zircon-type hafnium silicate, antisite Si on the Hf sublattice complexed with substitutional F on the O site (Si_Hf–F_O), charge +2, spin 1/2, about C1 symmetry, nucleus: Si with 5 O at 1.69 to 1.93 Å and 1 Si at 2.52 Å, part of the defect, 3.15 Å from the atom with the most spin; r2SCAN on HSE06 geometries (remark: the isotropic part lacks core polarization); A_iso(²⁹Si): 1.51 MHz; anisotropic HF interaction constant b for ²⁹Si (defined by A∥ = a + 2b): -0.32 MHz
one Sc atom on free-standing monolayer 1H-WSe2 with a vacancy of one W and three of its Se neighbours (cut from the upper face), where it lands from below; r2SCAN+rVV10 (remark: this method missed its lab check); height relative to the layer mid-plane (negative below): -1.19 Å
alpha-Al2O3 [R-3c], interstitial Ta, net spin 1 μB at charge 0 and 2 μB at charge -1, in a metastable form at charge 0; DD-r2SCAN (remark: one charge is never the lowest (negative U); the spin is unsure; one vibration describes it poorly; such values missed their lab check); Huang–Rhys factor in charge state 0, starting from the geometry of charge state -1: 48; ħΩ (charge 0, 0/-1 configuration coordinate): 42 meV; ħΩ (charge -1, 0/-1 configuration coordinate): 47 meV
SiHCl* → SiH* + Cl* on Rh(100); r2SCAN+rVV10//rev-vdW-DF2 (remark: the same calculation in rev-vdW-DF2 missed its lab check; the saddle is mainly another motion than the bond's breaking); ETS − EIS, with the adsorbed reactant as initial state: 0.00 eV
aqueous ligand substitution [NbO(OH)3(H2O)2] + C2H4O2 → [NbO(C2H3O2)(OH)2(H2O)2] + H2O, ligand, in any protonation state: acetate; PBE0-D3(BJ)/SMD//B3LYP-D4 with 12 explicit outer waters (remark: not checked against measurements, and ωB97M-V/SMD's mean absolute error on binding constants is 2.5 log units); log Keq at 25 °C: 2.8
wurtzite ZnO with Na on 4.17% of the cation sites and In on 4.17% of the cation sites, stress-free, one quasi-random Zn44Na2In2O48 cell, uniform polarization reversal through the layered hexagonal structure; r²SCAN (remark: not checked against measurements); polarization switching barrier: 95.9 meV per formula unit; energy offset of the reversed-polarization state from the starting state, without dopant migration: 3.2 meV per formula unit; ferroelectric polarization Ps along c, half of the total reversal 2P_s: 82.3 μC/cm²
MoO2Br2* + SiH3* → MoO2Br* + SiH3Br* over the Mo/Si-terminated (110) surface of the tetragonal polymorph of MoSi2; RPBE//rev-vdW-DF2 (remark: close to its periodic image, so may depend on the cell's size); Ea relative to separately adsorbed reactants: 0.59 eV
GaP (F-43m) with C replacing 1.56% of the P atoms (3.9×10²⁰ cm⁻³), non-SOC calculation, ordered array of neutral impurities, host at its undoped r2SCAN lattice constants; TASK on r2SCAN geometries (remark: the same calculation in HSE06 missed its lab check); conductivity effective mass of the undoped host with the same number of holes in the rigid-band model: 0.423 m_e; unscreened plasma frequency ħω_p (rigid-band model of the undoped host, same hole density): 1.12 eV
amorphous In2O3 (a-In2O3), O atom (neighbours In at 2.15 Å (which has 5 O), In at 2.16 Å (6 O), In at 2.18 Å (6 O), In at 2.42 Å (5 O); 2.75 Å from the defect) at an O vacancy (charge 0; the missing O was bonded to 4 In; nearest metals In at 1.8 Å, In at 1.9 Å, In at 2.2 Å, In at 2.9 Å and In at 3.5 Å); LAK ΔSCF on r2SCAN geometries (remark: not checked against measurements; a learned potential made the glass; it may ionize in a larger cell); ΔEB(O 1s) with respect to the pristine-film O average: -0.04 eV
single Cu adatom on 2 ML pseudomorphic Zn/Cu(100); r2SCAN+rVV10 (remark: this method missed its lab check on metal adatoms; a lower site may have been missed; probably depends on the cell's size; the added element's arrangement is assumed; one such structure, met by chance); adsorption energy of the atom from vacuum, after it has incorporated into or reconstructed the surface: -4.293 eV
reactant complex of the gas-phase ligand exchange Ga(CH3)3 + Si(CH3)3(N(CH3)2) → Ga(N(CH3)2)(CH3)2 + Si(CH3)4, spin singlet; ωB97X-D3(BJ); r(Ga–C) of the scissile bond: 2.00 Å; bond order (Mayer) of the Ga–C bond broken on going from reactants to products: 1.02; r(Si–N) of the scissile bond: 1.80 Å; bond order (Mayer) of the Si–N bond broken on going from reactants to products: 0.86; r_Ga–N (bond formed during the reaction): 2.18 Å; Mayer bond order of the Ga–N bond formed in the reaction: 0.33
Dy2O3 [Ia-3], Rh on Dy's site, on the 8a site with 6 O neighbours at a mean 2.28 Å; DD-RSH-CAM; distance between Rh and its nearest neighbor O in the +4 charge state: 1.89 Å; displacement of Rh from the lattice site in charge state +4: 0.00 Å; distance between Rh and its nearest neighbor O in the +2 charge state: 1.96 Å; displacement of Rh from the lattice site in charge state +2: 0.00 Å; distance between Rh and its nearest neighbor O in the +1 charge state: 2.00 Å; displacement of Rh from the lattice site in charge state +1: 0.00 Å
amorphous gallium zinc oxide with an atomic Ga:Zn ratio of 1:2, O atom (bonded to 4 Zn; 3.01 Å from the defect) at an O vacancy with one H 3.9 Å away (charge -1; as H on metal; the missing O was bonded to 4 Zn; the metals nearest to the vacant site are Zn at 1.6 Å, Zn at 1.8 Å, Zn at 1.9 Å, Zn at 2.1 Å and Zn at 2.9 Å); r²SCAN (remark: not checked against measurements; a learned potential made the glass; it may ionize in a larger cell; metals trap two of the electrons, and in HSE06 such forms are almost never as stable as charge +1; without the cell's charged background, about 0.2 eV higher per unit of positive charge; with the core hole its sign may differ); initial-state chemical shift of the O 1s binding energy from its mean in the defect-free film: -0.64 eV; initial-state contribution to the O 1s binding energy shift, referenced to the same atom with no defect present: -0.26 eV
unsupported 8-cation-layer (101) slab cleaved from ferroelectric o-Hf0.5Zr0.5O2 (Pca21), polarization along c, alternating Hf and Zr planes, 3 O per 37 Å² cell on each surface replaced by 2 F each; LDA on r2SCAN+rVV10 geometries (remark: not checked against measurements; includes the effect of the field from its faces' net charge; it may have no barrier to the lower form; only metastable); excess energy normalised to surface area, averaged over both sides, taking the crystal and free HF and H2O at 0 K as zero: -0.878 J m⁻²; E_rel w.r.t. bulk monoclinic P21/c, HF(g) and H2O(g) at 0 K: -208.9 meV per cation
AlF3* → AlF2* + F* on C-precovered, Al-terminated Al3Ta(110) (8.6 C/nm²), lateral cell area: 1.4 nm²; r2SCAN+rVV10//rev-vdW-DF2 (remark: the same calculation in rev-vdW-DF2 missed its lab check on clean surfaces' barriers; the layer has a lower arrangement that the search missed; the surface itself rearranges; counts from the reactant's rearranged layer; the top may be too high, as its layer is in a higher form than the reactant's; may include a further rebuilding of the surface; any barrier to entering the layer is left out); apparent activation barrier, referenced to the gas-phase reactant: -2.94 eV
wurtzite gallium nitride, substitutional Zn on the Ga site complexed with substitutional S on the N site (Zn_Ga–S_N), charge 0, Cs symmetry, local vibrational mode: the highest of 3, mainly a stretch of Ga-S, in a phonon gap; r²SCAN (remark: its lab check passed, but had no case like this); harmonic isotope shift for ³²S → ³⁴S at the S atom of the defect: -9.3 cm^-1
step H2O* → OH* + H* on p-cymene-precovered Ru(10-15) (0.6 p-cymene/nm²), 1.69 nm² cell, cymene: p-cymene; r2SCAN+rVV10//rev-vdW-DF2 (remark: the same calculation in rev-vdW-DF2 missed its lab check on clean surfaces' barriers; the search may have missed a lower arrangement of the layer; any barrier to entering the layer is left out); apparent activation barrier, referenced to the gas-phase reactant: -0.23 eV
NiF2(110) facet, reaction Ni* + 2 F* + 2 SiI4(g) → Ni vacancy + NiI2(g) + 2 SiFI3(g) at a top Ni atom (originally bonded to 5 F), A = 1.20 nm² per surface cell; rev-vdW-DF2//r2SCAN+rVV10 (remark: r2SCAN+rVV10 missed its lab check on which materials etch; its electronic state is in doubt); total reaction energy per atom removed: 1.40 eV
reaction Ir(MeCp)(cod)* → Ir(MeCp)* + cod* on Ir(111) precovered with 3.7 NH per nm², 1.61 nm² cell, cod: 1,5-cyclooctadiene; harmonic transition-state theory on r2SCAN+rVV10//rev-vdW-DF2 (remark: the same calculation in rev-vdW-DF2 missed its lab check on clean surfaces' barriers; the layer has a lower arrangement that the search missed; the layer rearranges into a higher form than its reference, and a lower one may exist; the search may have missed a lower arrangement of the layer; the path may rise further; only an estimate, as no saddle converged; may be too fast, as any rise to the separated fragments isn't counted); log10(kf/s⁻¹) at 200 °C: -14.3; log10(kf/s⁻¹) at 300 °C: -9.3; log10(kf/s⁻¹) at 400 °C: -5.8; log10 of the reactive sticking coefficient at 300 °C, neglecting site blocking by the layer: -16.1
product complex (PC) for InCl3 + HBr → InBrCl2 + HCl (protolysis, gas phase), spin singlet; ωB97M-V//ωB97X-D3(BJ) (remark: not checked against measurements); ΔH(298 K) relative to separated reactants: -48.8 kJ/mol
fluorite ceria, Mn-for-Ce substitution; HSE06 (remark: less sure for a partly filled d or f shell; r2SCAN misplaces the host's 4f levels; the carriers may be the host's own; a charge may not be stable; the host's gap may be too narrow; this method missed its lab check); charge-state transition level (-/3-) referenced to the VBM: 2.92 eV; charge-state transition level (-/3-) under the CBM: 0.70 eV
aqueous cleavage of the Si-O bond of SiH(SiH3)2-OH (a cluster model of silicon) by water (helped by H3PO4), 1 M etchant, 3 more waters treated explicitly, associative channel; ωB97M-V/SMD//B3LYP-D4 (remark: this method missed its lab check; the change with temperature is unreliable); Gibbs free energy of activation ΔG‡ at 80 °C for the greatest climb from the reactants or any previously reached minimum: 70.6 kJ/mol; log10 k (Eyring, per bond, k in s⁻¹, 80 °C, 1 M etchant): 2.4; Gibbs free energy of activation ΔG‡ at 160 °C for the greatest climb from the reactants or any previously reached minimum: 85.9 kJ/mol; log10 k (Eyring, per bond, k in s⁻¹, 160 °C, 1 M etchant): 2.6
HfO2/SiO2 bilayer on (001) silicon, Si atom (bonded to 1 O at 1.68 Å and 3 Si at 2.39 to 2.49 Å; 1.3 Å from the defect's centre; 0.3 Å into the Si from the Si/SiO2 interface at the channel's upper face) at an O vacancy (charge 0; 0.1 Å into the amorphous SiO2 from the Si/SiO2 interface at the channel's upper face) in a stack; PBEsol ΔSCF on HSE06 geometries (remark: atoms' shifts narrowly missed their lab check; one small model of the interface; the frozen core made Si's shifts 12% too large in test molecules); Si 2p CLS vs. the average BE inside defect-free Si: 1.22 eV; initial-state component of the Si 2p binding-energy shift, referenced to the average peak position inside the pristine silicon: 1.00 eV; final-state relaxation part of the Si 2p chemical shift vs. the average line inside defect-free silicon: 0.22 eV
amorphous gallium zinc oxide with an atomic Ga:Zn ratio of 5:1, O atom (bonded to 2 Ga and 1 Zn at 1.84 to 2.02 Å), quenched structure 6, no defects; HSE06 on r2SCAN geometries (remark: such values missed their lab check; a learned potential made the glass); nuclear quadrupole coupling constant C_Q of ¹⁷O: 5.63 MHz
amorphous indium zinc oxide with an atomic In:Zn ratio of 1:5, Zn atom (bonded to 4 O; 3.68 Å from the defect) at interstitial H (charge -1; as a hydroxyl; nearest metals Zn at 2.3 Å, Zn at 2.3 Å, Zn at 2.5 Å, Zn at 2.5 Å and In at 2.6 Å); r²SCAN (remark: not checked against measurements; a learned potential made the glass; it may ionize in a larger cell; metals trap two of the electrons, and in HSE06 such forms are almost never as stable as charge +1; without the cell's charged background, about 0.2 eV higher per unit of positive charge; with the core hole its sign may differ); initial-state chemical shift of the Zn 1s binding energy from its mean in the defect-free film: 0.17 eV; initial-state contribution to the Zn 1s binding energy shift, referenced to the same atom with no defect present: -0.11 eV
Si2Cl6* → SiCl2SiCl3* + Cl* on I-precovered, Si-terminated Mo3Si(110) (5.2 I/nm²), lateral cell area: 1.35 nm²; harmonic transition-state theory on optB88-vdW//rev-vdW-DF2 (remark: the same calculation in rev-vdW-DF2 missed its lab check on clean surfaces' barriers; a lower path may have been missed; only an estimate, as no saddle converged; may be too fast, as any rise to the separated fragments isn't counted); log10(kf/s⁻¹) at 200 °C: 0.9; log10(kf/s⁻¹) at 300 °C: 2.8; log10(kf/s⁻¹) at 400 °C: 4.1; log10 of the reactive sticking coefficient at 300 °C, neglecting site blocking by the layer: -7.3
strontium-doped Hf0.25Zr0.75O2 in the polar Pca2_1 phase, Sr on 3.12% of cation sites with compensating V_O on 1.56% of O sites, stress-free cell, one SQS of composition Zr24Hf7SrO63, uniform +P to -P reversal, polar ↔ spacer layers; r²SCAN (remark: not checked against measurements); polarization switching barrier: 49.2 meV per formula unit; energy offset of the reversed-polarization state from the starting state, without dopant migration: 18.3 meV per formula unit; ferroelectric polarization Ps along c, half of the total reversal 2P_s: 46.9 μC/cm²
sinoite (disilicon dinitride oxide), substitutional P on the Si site complexed with substitutional C on the N site (P_Si–C_N), defect charge +1, C1 point symmetry; PBEsol at r2SCAN's lattice; length of the defect's P-O bond: 1.569 Å; length of the defect's C-P bond: 1.726 Å
single Mo adatom on the Mo_0.75Ir_0.25 surface alloy on Mo(110) (alloyed in the top layer only); r2SCAN+rVV10 (remark: the added element's arrangement is assumed); energy change when the adatom swaps with a surface atom: -0.434 eV
amorphous In-Zn oxide (In:Zn = 1:1), O atom (bonded to 1 In and 3 Zn; 3.39 Å from the defect) at interstitial H (charge +1; as a hydroxyl; nearest metals In at 2.6 Å, Zn at 2.6 Å, In at 2.6 Å, In at 2.7 Å and In at 3.2 Å); LAK on r2SCAN geometries (remark: such values missed their lab check; a learned potential made the glass; the sign means little, as η is near 1); nuclear quadrupole coupling constant C_Q of ¹⁷O: -2.24 MHz
R3m InGaZnO4 with 2.78% of the O atoms replaced by Br (1.4×10²¹ cm⁻³), separate Ga and Zn layers, neutral dopants (periodic supercell), site neighbored by 1 Ga and 3 Zn, pristine r2SCAN lattice, site symmetry Cs, spin-orbit coupling excluded; LAK on r2SCAN geometries (remark: not checked against measurements); EF − EC (undoped host with the same number of electrons in jellium): 1.312 eV
amorphous SiO2 slab bearing 4.1 OH per square nanometer of surface, band of the torsion of OH bonded to Si (one mode per cell) at the reacting site after the step O-H* + SiH3(NiPr2) → O-SiH3* + HNiPr2, A_cell = 1.5 nm²; GGA-PBEsol (remark: not checked against measurements; one small patch, and a learned potential made the glass; the product may have lower forms; less sure, as it couples to atoms that were held); infrared band strength per cell for out-of-plane polarisation: 6.1 km/mol